DFT results

Cu4PbSiS4Se2 (No. 8) by TASK -> electronic DOS in a window of about ±0.4 eV centered on the Fermi energy 0.326 states/eV per atom
CoAg4Al3 (No. 6), cell parameters taken from CoAg4Cu3 by r²SCAN -> electronic DOS in a window of about ±0.4 eV centered on the Fermi energy 0.352 states/eV per atom, largest atomic spin magnetic moment 1.260 μB
CaCu2O3 (No. 59), +3% uniaxial strain parallel to [100] by optB88-vdW -> electronic DOS in a window of about ±0.4 eV centered on the Fermi energy 0.312 states/eV per atom, E_strained − E_unstrained 5.016 meV atom⁻¹, σ (uniaxial, tension positive) 4.139 GPa
Hf4NiPd7Sn4 (No. 215) by DFT-LDA -> electronic DOS in a window of about ±0.4 eV centered on the Fermi energy 0.435 states/eV per atom
Pt4Ni5 (No. 12), ISPIN = 1 by r²SCAN -> electronic DOS in a window of about ±0.4 eV centered on the Fermi energy 1.803 states/eV per atom
CuWSe4 (No. 13) by DFT-LDA -> electronic DOS in a window of about ±0.4 eV centered on the Fermi energy 0.549 states/eV per atom
TiMo3Se2Te6 (No. 156) by rev-vdW-DF2 -> electronic DOS in a window of about ±0.4 eV centered on the Fermi energy 0.338 states/eV per atom
ordered Ge1.75Si0.25C (No. 156) by r²SCAN -> electronic DOS in a window of about ±0.4 eV centered on the Fermi energy 0.155 states/eV per atom
Ge5Si10C (No. 156), +2% biaxial strain in (0001), no Poisson relaxation by r²SCAN -> electronic DOS in a window of about ±0.4 eV centered on the Fermi energy 0.057 states/eV per atom, average in-plane stress (tensile positive) 4.353 GPa
TaPt3Se8 (No. 12) by r²SCAN+D3(BJ) -> electronic DOS in a window of about ±0.4 eV centered on the Fermi energy 0.262 states/eV per atom
Sc3SiSe2 (No. 15) by mTASK -> electronic DOS in a window of about ±0.4 eV centered on the Fermi energy 0.300 states/eV per atom
HfTaTeSSe2 (No. 12), under biaxial strain of +1.6% in the (010) plane by rev-vdW-DF2 -> electronic DOS in a window of about ±0.4 eV centered on the Fermi energy 0.411 states/eV per atom, E_strained − E_unstrained 2.867 meV atom⁻¹, average in-plane stress (tensile positive) 1.201 GPa